Simulation summary

LaMoO4 (No. 14) was studied in r2SCANh, where its formation enthalpy equals -2.83 eV per atom. Within DFT (r2SCAN), Ruddlesden–Popper Sr3V2O7 is found to have a mass density of 5.33 g cm⁻³, a ΔE vs. competing phases of -1 meV atom⁻¹, an E_coh per atom of 5.93 eV per atom and a DOS(EF) of 0.22 per eV per atom. MgHg2Cd2Te5 (No. 160) was studied in r2SCAN+rVV10, where its mass density equals 6.22 g cm⁻³, its ΔE vs. competing phases equals 4 meV atom⁻¹ and its E_coh per atom equals 2.32 eV per atom. The (110) surface of PbSi3 (P-4m2) was studied in DFT (r2SCAN), where its surface formation energy equals 0.81 J/m^2. Within DFT (r2SCAN), Sr2GeO4 (No. 164) is found to have a cell volume per atom of 17.2 A^3/atom. Zn2SnGeN4 (No. 31) (temperature: 300, mass of: Ge, mass: 28.1) was studied in Boltzmann equation in the hybrid HSE06, with Ge's mass set to 28.1, where its wave-like tunneling fraction of κL at 300 K from the HSE06 Boltzmann transport equation with one element's atomic mass altered equals 0.34 %, its proportion of heat-carrying phonon scattering due to 4-phonon interactions at 300 K (Peierls-Boltzmann equation, HSE06 hybrid functional, one element assigned a different mass) equals 3.9 %, its Λ50% of κL accumulation (300 K, BTE, HSE06, one element's mass changed) equals 488.4 nm, its κ_lat(300 K) along the a axis from the BTE with HSE06 force constants and mass substitution on one element equals 48.30 W m⁻¹ K⁻¹, its BTE-calculated LTC along the b axis at 300 K using the HSE06 hybrid functional with one element assigned a different mass equals 41.84 W m⁻¹ K⁻¹ and its lattice thermal conductivity along the c axis at 300 K (BTE, HSE06) with the atomic mass of one element altered equals 47.08 W m⁻¹ K⁻¹. Na4SnO4 (P-1) was studied in hybrid DFT (HSE06), where its largest eigenvalue of the κl tensor at 300 K (HSE06 + BTE) equals 3.02 W m⁻¹ K⁻¹. The (221) surface of TiFe (Pm-3m) (no spin) was studied in DFT (r2SCAN), where its surface formation energy equals 3.25 J/m^2.